Computed values

[r2SCAN] monoclinic HfO2 (P21/c), Re on Hf's site, net spin 2 μB at charge -1 and 3 μB at charge -2 (remark: a lower electronic state was found; one charge is never the lowest (negative U); the spin is unsure; the host also self-traps holes; such energies were too low in their lab check): vertical luminescence energy for valence-band hole capture, initial defect charge -2 = 2.19 eV